DFT results

Formula & Space group & Theory & Result \\
\hline
LaNiZn2Ga & Imm2 & r²SCAN & electrons per atom (filled shells, La 5d) 2.5; band centre from the Fermi level (filled shells, La 5d) -2.25 eV; electrons per atom (filled shells, La 4f) 0.2; band centre from the Fermi level (filled shells, La 4f) -1.47 eV; electrons per atom (filled shells, Ni 3d) 8.9; band centre from the Fermi level (filled shells, Ni 3d) -1.67 eV \\
MnPtSnO6 & P42nm & r²SCAN+U & electrons per atom (filled shells, Sn 5p) 0.8; band centre from the valence band top (filled shells, Sn 5p) -5.18 eV; electrons per atom (filled shells, O 2p) 5.0; band centre from the valence band top (filled shells, O 2p) -3.76 eV \\
HfCrGa2 & Pnma & r²SCAN & electrons per atom (filled shells, Hf 5d) 3.1; band centre from the Fermi level (filled shells, Hf 5d) -2.16 eV; electrons per atom (filled shells, Cr 3d) 5.1; band centre from the Fermi level (filled shells, Cr 3d) -2.07 eV; electrons per atom (filled shells, Ga 4s) 1.1; band centre from the Fermi level (filled shells, Ga 4s) -6.70 eV \\
Ti6Ni7Zn16 & Fm-3m & r²SCAN & electrons per atom (filled shells, Ti 3d) 3.1; band centre from the Fermi level (filled shells, Ti 3d) -1.38 eV; electrons per atom (filled shells, Ni 3d) 9.0; band centre from the Fermi level (filled shells, Ni 3d) -1.86 eV; electrons per atom (filled shells, Zn 3d) 10; band centre from the Fermi level (filled shells, Zn 3d) -7.41 eV \\
NaAuThSe3 & Cmcm & r²SCAN+rVV10 & electrons per atom (filled shells, Au 5d) 9.6; band centre from the valence band top (filled shells, Au 5d) -3.83 eV; electrons per atom (filled shells, Th 6d) 2.4; electrons per atom (filled shells, Th 5f) 0.6; band centre from the valence band top (filled shells, Th 5f) -1.33 eV; electrons per atom (filled shells, Se 4p) 4.6 \\
Pd6AgGa & P4/mmm & r²SCAN & electrons per atom (filled shells, Pd 4d) 9.3; band centre from the Fermi level (filled shells, Pd 4d) -2.52 eV; electrons per atom (filled shells, Ag 4d) 9.8; band centre from the Fermi level (filled shells, Ag 4d) -4.42 eV; electrons per atom (filled shells, Ga 4s) 1.2; band centre from the Fermi level (filled shells, Ga 4s) -7.00 eV \\
TaPd6Au5 & Cmmm & r²SCAN & electrons per atom (filled shells, Ta 5d) 3.6; band centre from the Fermi level (filled shells, Ta 5d) -3.65 eV; electrons per atom (filled shells, Pd 4d) 9.3; band centre from the Fermi level (filled shells, Pd 4d) -2.81 eV; electrons per atom (filled shells, Au 5d) 9.7; band centre from the Fermi level (filled shells, Au 5d) -4.38 eV \\
SrCa2(TeO3)3 & P21 & r²SCAN & electrons per atom (filled shells, Te 5s) 1.3; band centre from the valence band top (filled shells, Te 5s) -7.88 eV; electrons per atom (filled shells, Te 5p) 2.0; band centre from the valence band top (filled shells, Te 5p) -3.74 eV; electrons per atom (filled shells, O 2p) 5.1; band centre from the valence band top (filled shells, O 2p) -1.96 eV \\
BiTeO4 & C2/c & r²SCAN & electrons per atom (filled shells, Te 5p) 1.4; band centre from the Fermi level (filled shells, Te 5p) -7.30 eV; electrons per atom (filled shells, O 2p) 4.8; band centre from the Fermi level (filled shells, O 2p) -4.59 eV \\
Cs4Y3UTe8 & R-3m & r²SCAN+rVV10 & electrons per atom (filled shells, Cs 5p) 6.0; band centre from the valence band top (filled shells, Cs 5p) -9.89 eV; electrons per atom (filled shells, Y 4d) 1.8; electrons per atom (filled shells, U 6d) 2.0; electrons per atom (filled shells, U 5f) 3.2; band centre from the valence band top (filled shells, U 5f) -0.14 eV \\
K2PbBi2 & C2/m & r²SCAN+rVV10 & electrons per atom (filled shells, K 3p) 6.0; band centre from the valence band top (filled shells, K 3p) -15.07 eV; electrons per atom (filled shells, Pb 6s) 1.8; band centre from the valence band top (filled shells, Pb 6s) -8.34 eV; electrons per atom (filled shells, Pb 6p) 2.4; band centre from the valence band top (filled shells, Pb 6p) -2.26 eV \\
CsRb2CdCl5 & I4/mcm & r²SCAN+rVV10 & electrons per atom (filled shells, Cs 5p) 6.0; band centre from the valence band top (filled shells, Cs 5p) -6.38 eV; electrons per atom (filled shells, Rb 4p) 6.0; band centre from the valence band top (filled shells, Rb 4p) -8.95 eV; electrons per atom (filled shells, Cd 4d) 10; band centre from the valence band top (filled shells, Cd 4d) -7.21 eV \\
Hf3Ru4Sn & Pmmm & r²SCAN & electrons per atom (filled shells, Hf 5d) 2.8; band centre from the Fermi level (filled shells, Hf 5d) -3.25 eV; electrons per atom (filled shells, Ru 4d) 7.4; band centre from the Fermi level (filled shells, Ru 4d) -2.92 eV; electrons per atom (filled shells, Sn 5s) 1.2; band centre from the Fermi level (filled shells, Sn 5s) -9.11 eV \\
BaSrMn2O5 & P4/mmm & r²SCAN+U & electrons per atom (filled shells, Ba 5p) 5.9; band centre from the valence band top (filled shells, Ba 5p) -10.57 eV; electrons per atom (filled shells, Mn 3d) 5.0; band centre from the valence band top (filled shells, Mn 3d) -3.36 eV; electrons per atom (filled shells, O 2p) 5.2; band centre from the valence band top (filled shells, O 2p) -2.35 eV \\
Sc3Au2Ga & P4/mmm & r²SCAN & electrons per atom (filled shells, Ga 4p) 2.6; band centre from the Fermi level (filled shells, Ga 4p) -2.56 eV \\
Mg6Rh2Ag & P-3m1 & r²SCAN & electrons per atom (filled shells, Rh 4d) 9.0; band centre from the Fermi level (filled shells, Rh 4d) -2.06 eV; electrons per atom (filled shells, Ag 4d) 9.9; band centre from the Fermi level (filled shells, Ag 4d) -5.72 eV \\